| crystal | case | functional | remark | result |
|---|---|---|---|---|
| gaseous CoCl(tmeda) | name: chloro(tetramethylethylenediamine)cobalt | G0W0@ωB97X-D3(BJ)//ωB97X-D3(BJ) | not checked against measurements | ionisation energy of occupied level 31, counted from the highest, degenerate levels grouped 21.7 eV; ionisation energy of occupied level 32, counted from the highest, degenerate levels grouped 22.4 eV; ionisation energy of occupied level 33, counted from the highest, degenerate levels grouped 23.3 eV; ionisation energy of occupied level 34, counted from the highest, degenerate levels grouped 23.8 eV; ionisation energy of occupied level 35, counted from the highest, degenerate levels grouped 24.9 eV; ionisation energy of occupied level 36, counted from the highest, degenerate levels grouped 29.1 eV |
| gaseous Rh(acac)(C2H4)2 | name: (acetylacetonato)bis(ethylene)rhodium | G0W0@ωB97X-D3(BJ)//ωB97X-D3(BJ) | not checked against measurements | ionisation energy of occupied level 31, counted from the highest, degenerate levels grouped 31.2 eV |
| gaseous CuH(hfac) | name: (hexafluoroacetylacetonato)hydridocopper | G0W0@ωB97X-D3(BJ)//ωB97X-D3(BJ) | not checked against measurements | ionisation energy of occupied level 31, counted from the highest, degenerate levels grouped 20.7 eV; ionisation energy of occupied level 32, counted from the highest, degenerate levels grouped 21.4 eV; ionisation energy of occupied level 33, counted from the highest, degenerate levels grouped 22.4 eV; ionisation energy of occupied level 34, counted from the highest, degenerate levels grouped 24.1 eV; ionisation energy of occupied level 35, counted from the highest, degenerate levels grouped 25.0 eV; ionisation energy of occupied level 36, counted from the highest, degenerate levels grouped 26.0 eV |
| gaseous Rh(acac)2 | name: bis(acetylacetonato)rhodium | G0W0@ωB97X-D3(BJ)//ωB97X-D3(BJ) | not checked against measurements | ionisation energy of occupied level 31, counted from the highest, degenerate levels grouped 31.3 eV |